Computed values

r2SCAN meta-GGA run on Rb2Co2NiS4 (Fmmm), neutral Ni-on-Co antisite, 36-atom cell finished: mean outward relaxation of the nearest neighbours around the defect = -0.004 Å, maximum change in position of a host atom = 0.035 Å
r2SCAN meta-GGA run on La₁₀In₃Sb₃ (P6̄2m, #189), neutral vacant Sb site (Vac_Sb), 32-atom simulation cell finished: mean outward relaxation of the nearest neighbours around the defect = -0.010 Å, maximum change in position of a host atom = 0.198 Å
r2SCAN meta-GGA run on MnWO₄ (P1̄, #2), neutral vacant W site (Vac_W), 36-atom simulation cell finished: mean outward relaxation of the nearest neighbours around the defect = 0.356 Å, maximum change in position of a host atom = 0.623 Å
HSE06 hybrid DFT run on ThP₂S₆ (P4₂/m, #84), neutral vacant S site (Vac_S) (2-fold site), 36-atom simulation cell finished: mean outward relaxation of the nearest neighbours around the defect = -0.290 Å, maximum change in position of a host atom = 0.375 Å
r2SCAN meta-GGA run on Si5C (Cmc21), neutral C vacancy, 60-atom cell finished: mean outward relaxation of the nearest neighbours around the defect = -0.200 Å, maximum change in position of a host atom = 1.762 Å
r2SCAN meta-GGA run on VW₃CN₃ (P3m1, #156), neutral vacant W site (Va_W) (site 1 of 3), 32-atom simulation cell finished: mean outward relaxation of the nearest neighbours around the defect = 0.055 Å, maximum change in position of a host atom = 0.101 Å
r2SCAN meta-GGA run on Ti3Cu (P4/mmm), neutral Ti vacancy (next to 12 Ti), 32-atom cell finished: mean outward relaxation of the nearest neighbours around the defect = 0.005 Å, maximum change in position of a host atom = 0.026 Å
r2SCAN meta-GGA run on ordered Rb₁.₅K₀.₅AuSb (Pm, #6), neutral vacant Rb site (Vac_Rb) (site 3 of 3), 32-atom simulation cell finished: mean outward relaxation of the nearest neighbours around the defect = -0.059 Å, maximum change in position of a host atom = 0.695 Å
r2SCAN meta-GGA run on InGa4As5 (Cm), neutral As vacancy (site 2 of 5), 30-atom cell finished: mean outward relaxation of the nearest neighbours around the defect = -0.220 Å, maximum change in position of a host atom = 0.408 Å
r2SCAN meta-GGA run on ScVF₆ (Fm3̄m, #225), neutral vacant Sc site (Va_Sc), 32-atom simulation cell finished: mean outward relaxation of the nearest neighbours around the defect = 0.201 Å, maximum change in position of a host atom = 0.201 Å
r2SCAN meta-GGA run on In5Bi2Te (Fmm2), neutral Bi-on-Te antisite, 32-atom cell finished: mean outward relaxation of the nearest neighbours around the defect = -0.049 Å, maximum change in position of a host atom = 0.138 Å
r2SCAN meta-GGA run on Ba₂CuF₆ (Cmce, #64), neutral vacant F site (Vac_F) (3-fold site), 36-atom simulation cell finished: mean outward relaxation of the nearest neighbours around the defect = -0.041 Å, maximum change in position of a host atom = 0.346 Å
r2SCAN meta-GGA run on In₅GaAs₅Sb (Cm, #8), neutral vacant As site (Vac_As) (site 5 of 5), 36-atom simulation cell finished: mean outward relaxation of the nearest neighbours around the defect = -0.193 Å, maximum change in position of a host atom = 0.623 Å
r2SCAN meta-GGA run on Ba₃In₅ (P6₃/mmc, #194), neutral In-on-Ba antisite (In_Ba) (18-fold site), 32-atom simulation cell finished: mean outward relaxation of the nearest neighbours around the defect = 0.016 Å, maximum change in position of a host atom = 0.181 Å
r2SCAN meta-GGA run on VPt₆Pd (P4/mmm, #123), neutral vacant Pt site (Va_Pt) (next to 8 Pt and 4 V), 32-atom simulation cell finished: mean outward relaxation of the nearest neighbours around the defect = -0.082 Å, maximum change in position of a host atom = 0.104 Å
DFT (PBEsol) run on PuTe₂ (P4/nmm, #129), neutral vacant Te site (Vac_Te) (5-fold site), 24-atom simulation cell finished: mean outward relaxation of the nearest neighbours around the defect = 0.127 Å, maximum change in position of a host atom = 0.139 Å
DFT (PBEsol) run on Co₂Ge (P4/nmm, #129), neutral Co-on-Ge antisite (Co_Ge), 24-atom simulation cell finished: mean outward relaxation of the nearest neighbours around the defect = -0.022 Å, maximum change in position of a host atom = 0.070 Å
r2SCAN meta-GGA run on Y₂Pt₃AlSi₄ (P4̄m2, #115), neutral vacant Pt site (Vac_Pt) (4-fold site), 30-atom simulation cell finished: mean outward relaxation of the nearest neighbours around the defect = -0.020 Å, maximum change in position of a host atom = 0.036 Å
r2SCAN meta-GGA run on RbLiCd3O4 (Cm), neutral O vacancy (site 1 of 4), 27-atom cell finished: mean outward relaxation of the nearest neighbours around the defect = -0.112 Å, maximum change in position of a host atom = 0.308 Å
r2SCAN+rVV10 run on ordered MoS₀.₂₅SeTe₀.₇₅ (Cm, #8), neutral Mo-on-Te antisite (Mo_Te) (site 1 of 3), 24-atom simulation cell finished: mean outward relaxation of the nearest neighbours around the defect = -0.008 Å, maximum change in position of a host atom = 0.065 Å
r2SCAN meta-GGA run on Mg₇CuO₈ (P4/mmm, #123), neutral vacant Mg site (Vac_Mg) (site 1 of 4), 32-atom simulation cell finished: mean outward relaxation of the nearest neighbours around the defect = 0.174 Å, maximum change in position of a host atom = 0.312 Å
r2SCAN meta-GGA run on Mg3Cu8Zn (Cm), neutral Cu vacancy (site 5 of 6), 36-atom cell finished: mean outward relaxation of the nearest neighbours around the defect = -0.054 Å, maximum change in position of a host atom = 0.107 Å
r2SCAN meta-GGA run on Ag₂GaGeTe₄ (I4̄, #82), neutral Ge-on-Ag antisite (Ge_Ag) (site 1 of 2), 32-atom simulation cell finished: mean outward relaxation of the nearest neighbours around the defect = 0.061 Å, maximum change in position of a host atom = 0.182 Å
r2SCAN meta-GGA run on AgCd₂GaSe₄ (Cm, #8), neutral vacant Ag site (Vac_Ag), 32-atom simulation cell finished: mean outward relaxation of the nearest neighbours around the defect = -0.172 Å, maximum change in position of a host atom = 0.273 Å